InAl<sub>7</sub>N<sub>8</sub> (Cm, monoclinic), Al-site P, ordered-alloy cell, site 2a, N coordination number 4, mean interatomic distance to these N atoms 1.91 Å
functional: HSE06
remark: a charge may not be stable
lowest value of q among the stable charge states: -2 e

a-GaZnO (Ga:Zn = 1:1), O atom (bonded to 1 Ga and 2 Zn; 2.56 Å from the defect) at an O vacancy (charge +2; the missing O was bonded to 2 Ga and 1 Zn; nearest metals Zn at 1.5 Å, Ga at 2.1 Å, Ga at 2.9 Å, Zn at 3.1 Å and Ga at 3.3 Å)
functional: r2SCAN
remark: not checked against measurements; a learned potential made the glass; includes a lasting rearrangement of the glass; without the cell's charged background, about 0.2 eV higher per unit of positive charge; with the core hole its sign may differ
O 1s XPS binding energy shift (initial-state approximation) referenced to the mean of all O sites in the defect-free film: -0.46 eV
O 1s binding energy shift without final-state effects, relative to the same atom in the absence of the defect: 0.02 eV

clean (111) surface of iridium, band of the up-and-down vibration of H bonded to three Ir (one mode per cell) at the reacting site before the step NMe2* + H* → HNMe2 (earlier: HNMe2 dissociates at a bond to H), A<sub>cell</sub> = 1.0 nm²
functional: PBEsol
remark: such values missed their lab check in r2SCAN+rVV10
harmonic frequency: 1195 1/cm

Ge on Ti's site in amorphous Ti35Al15N50, mean over sites
functional: r2SCAN
remark: not checked against measurements; a learned potential made the glass; some hops don't start from their lowest state; only 2 sites gave a value; sites were chosen for an easy hop of the host's atom
E<sub>bind</sub> to an adjacent Ti vacancy (> 0 for attraction): 0.41 eV
vacancy-hop activation energy relative to Ti self-diffusion (migration barrier difference minus binding energy): -0.65 eV

a-GaZnO (Ga:Zn = 2:1), O atom (bonded to 1 Ga and 2 Zn; 3.54 Å from the defect) at an O vacancy (charge 0; the missing O was bonded to 2 Ga and 2 Zn; nearest metals Zn at 2.1 Å, Ga at 2.2 Å, Ga at 2.2 Å, Zn at 2.3 Å and Ga at 3.5 Å)
functional: r2SCAN
remark: not checked against measurements; a learned potential made the glass; with the core hole its sign may differ
O 1s XPS binding energy shift (initial-state approximation) referenced to the mean of all O sites in the defect-free film: -0.60 eV
O 1s binding energy shift without final-state effects, relative to the same atom in the absence of the defect: -0.30 eV

zinc-blende AlAs (F-43m), Cr on Al's site, charge -1, 4 unpaired electrons
functional: r2SCAN
off-center displacement of Cr: 0.01 Å

amorphous In2O3, O atom (bonded to 4 In; 3.05 Å from the defect) at interstitial H (charge -1; as H on metal; nearest metals In at 1.7 Å, In at 3.1 Å, In at 3.1 Å, In at 3.2 Å and In at 3.5 Å)
functional: r2SCAN
remark: such values missed their lab check; a learned potential made the glass; usually not the lowest form at this charge; includes a lasting rearrangement of the glass
C_Q(¹⁷O): 2.44 MHz
quadrupolar asymmetry: 0.56

polar orthorhombic (Pca21) Hf<sub>0.75</sub>Zr<sub>0.25</sub>O<sub>2</sub> with Sr on 6.25% of the cation sites and compensating vacancies on 3.12% of the O sites, stress-free, one SQS (Hf<sub>23</sub>Zr<sub>7</sub>Sr<sub>2</sub>O<sub>62</sub>), homogeneous switching, polar layers become spacers and spacers become polar
functional: r²SCAN+rVV10
remark: not checked against measurements; the band's highest image may be no saddle
polarization switching barrier: 66.7 meV per formula unit

AlN, Si-C pair (Si<sub>Al</sub>–C<sub>N</sub>), charge +1, spin 1/2, about Cs symmetry, nucleus: Al with 4 N at 1.88 to 1.94 Å, 2.95 Å from the atom with the most spin
functional: PBEsol on HSE06 geometries
remark: the isotropic part lacks core polarization
isotropic hyperfine parameter a for ²⁷Al: 9.73 MHz
²⁷Al anisotropic hyperfine constant b (A∥ = a + 2b): 0.45 MHz

otherwise H-covered Al0.5Ga0.5N(0001), reaction CH3* + H* → CH4(g) (recombinative desorption) at two neighbouring top atoms (Ga-CH3 and Ga-H), H on three top atoms in four, 1.02 nm² cell
functional: r²SCAN+rVV10
remark: its k-points omit Γ, so the gap may be too wide; one random arrangement of the alloy
ε<sub>HOMO</sub> of the starting slab relative to the vacuum level: -7.53 eV
slab LUMO energy relative to vacuum before the reaction step: -3.95 eV
post-reaction HOMO level of the slab relative to E<sub>vac</sub> (any gaseous by-product removed): -5.71 eV

clean (110) surface of tungsten, C atom (bonded to 3 H and C, and to W of the surface; one of 2 alike) of intact adsorbed acetylacetone (enol), coverage 0.88 × 10¹⁴ cm⁻²
functional: r²SCAN ΔSCF on r²SCAN+rVV10 geometries
remark: not checked against measurements
core-level C 1s binding-energy shift (relative to C bonded to 3 H and C in gaseous Hacac, a mean over 2 such atoms, after adding the adsorbate-free surface's work function): -1.16 eV
initial-state part of the C 1s shift (relative to C bonded to 3 H and C in gaseous Hacac, a mean over 2 such atoms, after adding the adsorbate-free surface's work function): 1.67 eV
final-state (screening) part of the C 1s shift (relative to C bonded to 3 H and C in gaseous Hacac, a mean over 2 such atoms, after adding the adsorbate-free surface's work function): -2.83 eV

amorphous Ta2O5 with 4.7 OH per nm², Al atom (in AlCl; bonded to Cl, and to 3 O of the surface) of the adsorbed product of the step O-H* + O-AlMeCl* → (O)2AlCl* + CH4 (earlier: AlMe2Cl monomer binds at O-H and loses Me as CH4), coverage 0.79 per nm²
functional: HSE06 ΔSCF on r²SCAN+rVV10 geometries
remark: its lab check passed, but had no case like this; one small patch, and a learned potential made the glass; the surface is metastable, as it has a lower form; its calibration, in a metal, may not carry over; the product may have lower forms
Al 2p3/2 BE (vs. E<sub>vac</sub> of the adsorbate-free surface, one-point calibration to experiment): 79.26 eV

reactant complex of the gas-phase protolysis Rh(cod)Cp + HBr → Rh(cod)Br + CpH, singlet; cod: 1,5-cyclooctadiene
functional: ωB97X-D3(BJ)
hydrogen–carbon distance for the bond that the reaction forms: 2.63 Å
bond order (Mayer) of the H–C bond formed on going from reactants to products: 0.00

Zn<sub>2</sub>SnO<sub>4</sub> (P<sub>4122</sub>) with 6.25% of the Zn sites occupied by Ta (1.5×10²¹ cm⁻³), charge-neutral periodic doping, site bonded to 6 oxygen atoms, cell fixed to the undoped r2SCAN lattice, dopant site symmetry 1, no spin-orbit interaction
functional: HSE06 on r²SCAN geometries
remark: not checked against measurements; the conduction band edge is ill-defined
energy shift upon doping of the lowest majority-spin level of the split conduction band minimum: -1.278 eV
spectral weight of the lowest CBM-derived majority-spin level: 39 %
energy change from undoped to doped crystal for the second-lowest majority-spin sublevel of the conduction band minimum: 0.585 eV
spectral weight of the second-lowest level into which the conduction band edge splits, majority spin: 54 %

decomposition of surface-bound CH<sub>3</sub>CH<sub>2</sub>OH to surface-bound CH<sub>2</sub>CH<sub>2</sub>OH and H on Ru(0001) with 5.9 coadsorbed CH<sub>3</sub> per nm², lateral cell area: 1.02 nm²
functional: rev-vdW-DF2
remark: this method missed its lab check on clean surfaces' barriers
activation energy from the adsorbed reactant: 0.79 eV
E<sub>a</sub>,rev (from separately adsorbed products): 0.99 eV
transition-state level on the energy profile, with the gas-phase reactant as zero: 0.31 eV

In-Ga-Zn oxide (amorphous, 4:1:1 metal atomic ratio), O atom (bonded to 3 In and 1 Ga; 3.37 Å from the defect) at an O vacancy holding one H (charge +1; as H on metal; the missing O was bonded to 4 In; nearest metals In at 2.1 Å, In at 2.3 Å, In at 2.5 Å, In at 2.6 Å and Ga at 3.3 Å)
functional: LAK on r²SCAN geometries
remark: such values missed their lab check; a learned potential made the glass
C_Q(¹⁷O): -2.37 MHz

a-InZnO (In:Zn = 1:5), O atom (bonded to 1 In and 3 Zn; 3.00 Å from the defect) at an O vacancy (charge +2; the missing O was bonded to 4 Zn; nearest metals Zn at 1.9 Å, Zn at 2.2 Å, Zn at 2.5 Å, Zn at 2.5 Å and Zn at 3.3 Å)
functional: r2SCAN
remark: such values missed their lab check; a learned potential made the glass
C_Q(¹⁷O): -3.70 MHz
quadrupolar asymmetry: 0.14

Co (P63/mmc), randomly placed interstitial O atoms, 3.1 per 100 lattice sites, begun with parallel moments, atoms at rest, averaged over directions
functional: LDA + Kubo-Greenwood on PBEsol geometries
remark: not checked against measurements; functionals differ widely on it
spin-resolved residual resistivity for spin aligned with the starting magnetization: 110 μΩ cm
ρ<sub>0</sub>↓ (↓ = spin antiparallel to the starting moments): 61 μΩ cm

hydroxylated α-Al<sub>2</sub>O<sub>3</sub>(0001) slab carrying 15.3 bridging OH groups per square nanometer of surface, O atom (in C3NiO3; bonded to C; one of 3 alike) of the adsorbed product of the step Ni(CO)4 → Ni(CO)3* + CO, coverage 0.73 × 10¹⁴ cm⁻²
functional: r²SCAN ΔSCF on r²SCAN+rVV10 geometries
remark: its lab check passed, but had no case like this; the product may have lower forms
initial-state term of ΔE<sub>B</sub>(O 1s) relative to the substrate line: 3.73 eV

m-HfO<sub>2</sub>, Y-La pair (Y<sub>Hf</sub>–La<sub>Hf</sub>), charge -1, spin 1/2, about C1 symmetry, nucleus: O with 1 Hf at 2.06 Å, 1 O at 2.13 Å, 1 Y at 2.17 Å and 1 La at 2.30 Å, with the most spin
functional: DD-PBE0 on HSE06 geometries
remark: this charge is never the stable one
¹⁷O hyperfine coupling (A<sub>xx</sub> + A<sub>yy</sub> + A<sub>zz</sub>)/3: -50.0 MHz
anisotropic ¹⁷O hyperfine coupling constant b (A∥ = a + 2b): -88.1 MHz
e²qQ/h for ¹⁷O: -9.55 MHz
spin density integrated over the atom's Voronoi cell: 0.537 electrons

GaAlSb2 (P-4m2), C on Ga's site, an ordered alloy
functional: DD-RSH-CAM
remark: this method missed its lab check on levels
FWHM at 300 K of the luminescence from hole capture by a centre of charge 0: 0.19 eV

elementary step Al(C<sub>2</sub>H<sub>5</sub>)Br<sub>2</sub>* → Al(C<sub>2</sub>H<sub>5</sub>)Br* + Br* on D0₂₃-type ZrAl<sub>3</sub>(110) with Al termination
functional: r²SCAN+rVV10//rev-vdW-DF2
remark: the same calculation in rev-vdW-DF2 missed its lab check
activation energy from the adsorbed reactant: 0.05 eV
transition-state level on the energy profile, with the gas-phase reactant as zero: -2.14 eV

a-InGaO (In:Ga = 3:1), mean spectrum of 8 random O atoms, melt-quench model no. 7, without defects, 1 eV smearing, energy calibration from the experimental ZnO peak position
functional: LAK with a full core hole on r²SCAN geometries
remark: not checked against measurements; a learned potential made the glass
X-ray absorption cross-section σ at O K-edge peak 1 of 2: 1.05 Mb
O K-edge XANES peak height (absolute cross section, 2nd of 2 peaks): 0.70 Mb

gas-phase dissociative ionization e⁻ + BCl3(PMe3) → BCl2(PMe3) + Cl⁺ + 2 e⁻
functional: CCSD(T)//ωB97X-D3(BJ)
remark: not checked against measurements
reaction threshold energy from thermochemistry at 0 K: 17.57 eV

grain boundary diffusion of O in bcc Mo along the Σ5(210)[001] symmetric tilt boundary
functional: PBEsol
remark: the same calculation in r2SCAN missed its lab check; the path in the bulk is nearly flat, and its top is unsure
activation energy in the easiest direction minus the bulk value: 0.71 eV

GaN in the flat-layer P6_3/mmc-type hexagonal structure (planarity imposed), with Li on 2.08% and Si on 4.17% of cation sites, cell and ions relaxed to zero stress, single Ga<sub>45</sub>Si<sub>2</sub>LiN<sub>48</sub> SQS cell
functional: r²SCAN+rVV10
V/N<sub>cation</sub>: 21.94 Å³
unit-cell c/a ratio: 1.421

Cr diffusion along the coincidence interface of Cu(111) with β-Si<sub>3</sub>N<sub>4</sub>(0001), domain-matched at 9:1 surface unit cells, 0° twist, Si<sub>3</sub>N<sub>4</sub> carrying strains of -0.3% and -0.3%
functional: RPBE
remark: the same calculation in r2SCAN missed its lab check; an idealized interface
Cr_Cu–V_Cu pair migration barrier along [-101]: 1.02 eV
Cr_Cu–V_Cu pair migration barrier along [1-21]: 1.02 eV
E<sub>m</sub>(Cr_i) along [-101], interstitial or interstitialcy: 1.47 eV
E<sub>m</sub>(Cr_i) along [1-21], interstitial or interstitialcy: 1.47 eV

bilayer of GaSe-type GaInTe2 (Te-Ga-In-Te from the bottom) in AbbA AbbA stacking, stacking listed bottom to top, anions in uppercase
functional: HSE06-D3(BJ) on r²SCAN+rVV10 geometries
remark: not checked against measurements
potential step ΔV (upper minus lower vacuum): -201.1 mV

reaction Si2Cl6* → 2 SiCl3* on Si-terminated tetragonal MoSi2(112) precovered with 16.9 Si per nm², lateral cell area: 1.24 nm²
functional: rev-vdW-DF2
remark: this method missed its lab check on clean surfaces' barriers; the layer has a lower arrangement that the search missed; the surface itself rearranges; counts from the reactant's rearranged layer; a lower path, on which other bonds change too, may exist; DFT didn't follow the whole path
transition-state level on the energy profile, with the gas-phase reactant as zero: 0.09 eV

Ga3AlP4 (P-43m), interstitial Mg, an ordered alloy
functional: r2SCAN
distance between Mg and its nearest neighbor P in the 0 charge state: 2.37 Å

gaseous Cr(C6H6)(CO)3, name: (benzene)tricarbonylchromium
functional: ωB97M-V//ωB97X-D3(BJ)
ΔE for cation relaxation from the neutral equilibrium structure: -0.42 eV

β-ZrF<sub>4</sub>(100) + 1 ZrF<sub>4</sub> unit, ligand transfer F* + SiCl4 → Cl* + SiFCl3, which hands Cl to the added Zr atom (originally bonded to 6 F; already with 2 Cl in place of as many F), A = 1.54 nm² per surface cell
functional: RPBE//r²SCAN+rVV10
remark: not checked against measurements
reactant adsorption energy before reaction (negative means binding): 0.77 eV
energy of the adsorbed products relative to the separated reactants, before desorption: 1.33 eV
reaction energy from the separated reactants to the separated products, in the surface's lowest form found: -0.15 eV